First-principles data

We ran vdW-DF-cx on gold monochloride (AuCl) in P42/ncm and found that its magnetization M is 0.00 μB per atom.